DFT results

Within r2SCAN+rVV10 with HSE06 band edges + a hydrogenic model with r2SCAN's band mass, the I_Te defect in rhombohedral antimony telluride (6c site, 3 Sb neighbors, mean distance 3.00 Å, chemical potentials giving the lowest formation energy: Δμ(I) = -1.06 eV, Δμ(Te) = -0.22 eV (elemental references)) (remark: an unsure finite-size correction; not checked against measurements) is found to have a formation energy with Fermi level at valence band top (charge 0) of 1.13 eV.
Within r2SCAN with HSE06 band edges, the P_Al defect in α-alumina (dopant-favourable growth limit, (Δμ_P, Δμ_Al) = (0, -2.95) eV with respect to the elements) (remark: not checked against measurements) is found to have a formation energy with Fermi level at valence band top (charge +2) of -4.55 eV, a formation energy with Fermi level at valence band top (charge +1) of 0.36 eV, a formation energy with Fermi level at valence band top (charge 0) of 4.94 eV, a formation energy with Fermi level at valence band top (charge -1) of 10.99 eV, a formation energy with Fermi level at valence band top (charge -2) of 17.39 eV and a formation energy with Fermi level in mid gap of 3.56 eV.
The C_Ge defect in germanium (Ge) (dopant-favourable growth limit, (Δμ_C, Δμ_Ge) = (0, 0) eV with respect to the elements) was studied in r2SCAN with HSE06 band edges (remark: an unsure finite-size correction; the defect may not keep this charge in a larger cell; not checked against measurements), where its formation energy with Fermi level at valence band top (charge -1) equals 3.65 eV.
Within r2SCAN with HSE06 band edges, the Fe_Ti defect in tetragonal barium titanate (dopant-favourable growth limit, (Δμ_Fe, Δμ_Ti) = (-3.16, -8.88) eV with respect to the elements) (remark: the perfect host is probably unstable at 0 K; not checked against measurements) is found to have a formation energy with Fermi level at valence band top (charge +1) of -0.44 eV, a formation energy with Fermi level at valence band top (charge 0) of 0.69 eV, a formation energy with Fermi level at valence band top (charge -1) of 1.85 eV, a formation energy with Fermi level at valence band top (charge -2) of 4.61 eV and a formation energy with Fermi level in mid gap of 0.20 eV.
The As_O defect in monoclinic zirconia (4e site, 3×Zr + 1×O coordination, d_avg = 2.21 Å, optimal growth limit for incorporation, with μ_As − μ_As(elemental) = -0.21 eV and μ_O − μ_O(elemental) = -4.39 eV) was studied in r2SCAN with HSE06 band edges (remark: an unsure finite-size correction; not checked against measurements), where its formation energy with Fermi level at valence band top (charge +5) equals -8.49 eV and its formation energy with Fermi level at valence band top (charge +4) equals -5.83 eV.
The S_N defect in ScAl₇N₈ (#8) (ordered alloy, substitution at a 2a site surrounded by 4 aluminum atoms on average 1.94 Å away, grown to best favour this substitution, with sulfur and nitrogen chemical potentials of -2.97 and -3.05 eV referenced to the pure elements) was studied in r2SCAN with HSE06 band edges + a polaron self-interaction correction (remark: the host itself is unstable; the chemical potentials are unsure; not converged with the cell's size; not checked against measurements), where its formation energy with Fermi level at valence band top (charge 0) equals 3.23 eV.
Within r2SCAN with HSE06 band edges, the Se_O defect in anatase (titanium dioxide) (dopant-favourable growth limit, (Δμ_Se, Δμ_O) = (-0.94, -3.99) eV with respect to the elements) (remark: not checked against measurements) is found to have a formation energy with Fermi level at valence band top (charge +5) of -8.79 eV, a formation energy with Fermi level at valence band top (charge +4) of -6.73 eV, a formation energy with Fermi level at valence band top (charge +3) of -4.29 eV, a formation energy with Fermi level at valence band top (charge +2) of -2.39 eV, a formation energy with Fermi level at valence band top (charge +1) of 0.47 eV and a formation energy with Fermi level at valence band top (charge 0) of 2.43 eV.
Within r2SCAN with HSE06 band edges, P on O's site in ZnInGaO4 (R3m) (on the 3a site with 3 Ga neighbours at a mean 1.91 Å, in the growth that favours it most, with chemical potentials relative to the elements of -1.35 eV for P and -3.07 eV for O) (remark: a lower state may be missing; an unsure finite-size correction; not checked against measurements) is found to have a formation energy with Fermi level at valence band top (charge +5) of -5.99 eV and a formation energy with Fermi level at valence band top (charge +3) of -2.47 eV.
The H_P defect in gallium phosphide (GaP) (dopant-favourable growth limit, (Δμ_H, Δμ_P) = (-0.71, -1.05) eV with respect to the elements) was studied in r2SCAN with HSE06 band edges (remark: an unsure finite-size correction; not checked against measurements), where its formation energy with Fermi level at valence band top (charge -3) equals 8.91 eV and its formation energy with Fermi level at valence band top (charge -4) equals 11.47 eV.
The Ruᵢ defect in zircon-type hafnium silicate (under the most favourable growth conditions for the dopant, Δμ_Ru = 0 eV relative to the elemental phase) was studied in r2SCAN with HSE06 band edges (remark: a lower state may be missing; an unsure finite-size correction; not checked against measurements), where its formation energy with Fermi level at valence band top (charge +4) equals -3.60 eV and its formation energy with Fermi level at valence band top (charge +3) equals -2.99 eV.
Within r2SCAN with HSE06 band edges, the C_O defect in HZO (HfZrO₄) (#65) (at the 4g position coordinated by 1 Hf and 2 Zr atoms, mean bond length 2.10 Å, optimal growth conditions for incorporation, with C and O chemical potentials of 0 and -4.62 eV referenced to the pure elements) (remark: the host itself is unstable; the chemical potentials are unsure; not checked against measurements) is found to have a formation energy with Fermi level at valence band top (charge -2) of 10.23 eV and a formation energy with Fermi level in mid gap of 4.22 eV.
Ga on Mo's site in 3R-MoS2 (R3m) (in the growth that favours it most, with chemical potentials relative to the elements of -2.04 eV for Ga and -2.97 eV for Mo) was studied in r2SCAN+rVV10 with HSE06 band edges (remark: not converged with the cell's size; not checked against measurements), where its formation energy with Fermi level at valence band top (charge +1) equals 4.04 eV.
Within r2SCAN+rVV10 with HSE06 band edges, the Co_In defect in indium phosphide (InP) (dopant-favourable growth limit, (Δμ_Co, Δμ_In) = (-0.38, 0) eV with respect to the elements) (remark: not checked against measurements) is found to have a formation energy with Fermi level at valence band top (charge +2) of 2.23 eV, a formation energy with Fermi level at valence band top (charge 0) of 2.26 eV, a formation energy with Fermi level at valence band top (charge -1) of 2.45 eV, a formation energy with Fermi level at valence band top (charge -2) of 4.28 eV and a formation energy with Fermi level in mid gap of 1.74 eV.
The Siᵢ defect in alpha-arsenic telluride (under the most favourable growth conditions for the dopant, Δμ_Si = -0.28 eV relative to the elemental phase) was studied in r2SCAN+rVV10 with HSE06 band edges (remark: a lower state may be missing; the guest may have taken a host atom's site; not checked against measurements), where its formation energy with Fermi level at valence band top (charge 0) equals 1.27 eV.
Within r2SCAN with HSE06 band edges + a hydrogenic model with r2SCAN's band mass, the P_In defect in c-indium oxide (Wyckoff 24d, CN = 6 (O), d_avg = 2.19 Å, optimal growth conditions for incorporation, μ_P = μ_P(element) + (-1.35 eV), μ_In = μ_In(element) + (-0.02 eV)) (remark: not checked against measurements) is found to have a formation energy with Fermi level at valence band top (charge +1) of -1.06 eV and a formation energy with Fermi level at valence band top (charge 0) of 1.52 eV.
Na on Ga's site in α-Ga2O3 (R-3c) (with the pure elements as reservoirs) was studied in hybrid DFT (HSE06) (remark: not checked against measurements), where its formation energy with Fermi level at valence band top (charge -1) equals 7.15 eV and its formation energy with Fermi level at valence band top (charge -2) equals 8.42 eV.
The Mg_As defect in arsenic triselenide (As₂Se₃) (#12) (Wyckoff 4i, first shell of 6 Se, mean neighbour distance 2.68 Å, at the chemical-potential limit most favourable to the defect (Mg: -2.88 eV, As: -0.2 eV, zero = pure element)) was studied in r2SCAN+rVV10 with HSE06 band edges (remark: not checked against measurements), where its formation energy with Fermi level at valence band top (charge +1) equals 0.87 eV, its formation energy with Fermi level at valence band top (charge -1) equals 0.54 eV and its formation energy with Fermi level in mid gap equals 0.01 eV.
Within r2SCAN with HSE06 band edges, the Si_O defect in wurtzite beryllium oxide (dopant-favourable growth limit, (Δμ_Si, Δμ_O) = (0, -5.95) eV with respect to the elements) (remark: not converged with the cell's size; an unsure finite-size correction; not checked against measurements) is found to have a formation energy with Fermi level at valence band top (charge +6) of -11.87 eV.
Within r2SCAN with HSE06 band edges, Si on Al's site in rhombohedral LaAlO3 (R-3c) (in the growth that favours it most, with chemical potentials relative to the elements of 0 eV for Si and -1.27 eV for Al) (remark: not checked against measurements) is found to have a formation energy with Fermi level at valence band top (charge +1) of -3.08 eV and a formation energy with Fermi level in mid gap of -0.42 eV.
Within r2SCAN+rVV10 with HSE06 band edges, Si on Sb's site in AlSb (F-43m) (in the growth that favours it most, with chemical potentials relative to the elements of 0 eV for Si and -0.48 eV for Sb) (remark: not checked against measurements) is found to have a formation energy with Fermi level at valence band top (charge -1) of 1.24 eV and a formation energy with Fermi level in mid gap of 0.37 eV.
Within r2SCAN+rVV10 with HSE06 band edges + a hydrogenic model with r2SCAN's band mass, the Mgᵢ defect in gallium antimonide (GaSb) (under the most favourable growth conditions for the dopant, Δμ_Mg = -0.54 eV relative to the elemental phase) (remark: an unsure finite-size correction; a lower state may be missing; not checked against measurements) is found to have a formation energy with Fermi level at valence band top (charge +1) of 1.62 eV and a formation energy with Fermi level at valence band top (charge 0) of 2.50 eV.
The As_O defect in α-quartz germanium dioxide (Δμi = 0 for all elements, relative to the elemental phases) was studied in hybrid DFT (HSE06) (remark: an unsure finite-size correction; not checked against measurements), where its formation energy with Fermi level at valence band top (charge +5) equals -5.52 eV.
The Clᵢ defect in alpha-aluminum fluoride (#167) (under the most favourable growth conditions for the dopant, Δμ_Cl = -1.2 eV relative to the elemental phase) was studied in r2SCAN with HSE06 band edges (remark: a lower state may be missing; the guest may have taken a host atom's site; not checked against measurements), where its formation energy with Fermi level at valence band top (charge -1) equals 11.23 eV.
Y on Pb's site in Pb2ZrTiO6 (R3m) (on the 3a site with 9 O neighbours at a mean 2.77 Å, in the growth that favours it most, with chemical potentials relative to the elements of -6.21 eV for Y and 0 eV for Pb) was studied in r2SCAN with HSE06 band edges (remark: not checked against measurements), where its formation energy with Fermi level at valence band top (charge +1) equals -1.30 eV and its formation energy with Fermi level in mid gap equals 0.64 eV.
Within r2SCAN with HSE06 band edges + a polaron self-interaction correction, the Kᵢ defect in hafnium oxide (HfO₂) (#29) (under the most favourable growth conditions for the dopant, Δμ_K = 0 eV relative to the elemental phase) (remark: a lower state may be missing; not checked against measurements) is found to have a formation energy with Fermi level at valence band top (charge 0) of 7.65 eV.
The La_Al defect in aluminum nitride (AlN) (dopant-favourable growth limit, (Δμ_La, Δμ_Al) = (-2.05, -2.23) eV with respect to the elements) was studied in r2SCAN with HSE06 band edges (remark: not converged with the cell's size; not checked against measurements), where its formation energy with Fermi level at valence band top (charge 0) equals 3.15 eV, its formation energy with Fermi level at valence band top (charge -1) equals 8.98 eV, its formation energy with Fermi level at valence band top (charge -2) equals 15.18 eV and its formation energy with Fermi level in mid gap equals 3.15 eV.
Interstitial Al in beta-Si3N4 (P63/m) (in the growth that favours it most, with chemical potentials relative to the elements of -1.02 eV for Al) was studied in r2SCAN with HSE06 band edges (remark: a lower state may be missing; not checked against measurements), where its formation energy with Fermi level at valence band top (charge +2) equals 0.74 eV, its formation energy with Fermi level at valence band top (charge +1) equals 2.42 eV, its formation energy with Fermi level at valence band top (charge -2) equals 14.82 eV, its formation energy with Fermi level at valence band top (charge -3) equals 19.73 eV and its formation energy with Fermi level in mid gap equals 5.31 eV.
The La_Si defect in zirconium silicate (ZrSiO₄) (#141) (dopant-favourable growth limit, (Δμ_La, Δμ_Si) = (-8.22, -7.11) eV with respect to the elements) was studied in r2SCAN with HSE06 band edges (remark: not converged with the cell's size; not checked against measurements), where its formation energy with Fermi level at valence band top (charge +2) equals 4.10 eV, its formation energy with Fermi level at valence band top (charge +1) equals 4.82 eV, its formation energy with Fermi level at valence band top (charge -1) equals 8.73 eV and its formation energy with Fermi level in mid gap equals 5.50 eV.
Interstitial Si in GeAsSe (Pnna) (in the growth that favours it most, with chemical potentials relative to the elements of -0.51 eV for Si) was studied in r2SCAN+rVV10 with HSE06 band edges (remark: a lower state may be missing; an unsure finite-size correction; not checked against measurements), where its formation energy with Fermi level at valence band top (charge +4) equals 0.84 eV.
Within r2SCAN with HSE06 band edges, the Pᵢ defect in YAG (YAG) (under the most favourable growth conditions for the dopant, Δμ_P = 0 eV relative to the elemental phase) (remark: a lower state may be missing; an unsure finite-size correction; not checked against measurements) is found to have a formation energy with Fermi level at valence band top (charge +5) of -9.23 eV, a formation energy with Fermi level at valence band top (charge +4) of -6.31 eV, a formation energy with Fermi level at valence band top (charge +3) of -5.00 eV and a formation energy with Fermi level in mid gap of 4.38 eV.
Within r2SCAN with HSE06 band edges, the Mgᵢ defect in YAl₃N₄ (#8) (ordered alloy, at the chemical-potential limit that minimizes the defect formation energy, μ_Mg = 0 eV referenced to the element) (remark: a lower state may be missing; not checked against measurements) is found to have a formation energy with Fermi level at valence band top (charge +2) of -3.36 eV, a formation energy with Fermi level at valence band top (charge 0) of 2.87 eV and a formation energy with Fermi level in mid gap of 0.35 eV.
Within r2SCAN with HSE06 band edges, interstitial F in 3C-SiC (F-43m) (in the growth that favours it most, with chemical potentials relative to the elements of -4.09 eV for F) (remark: a lower state may be missing; not checked against measurements) is found to have a formation energy with Fermi level at valence band top (charge +1) of 4.91 eV, a formation energy with Fermi level at valence band top (charge -1) of 7.21 eV and a formation energy with Fermi level in mid gap of 6.02 eV.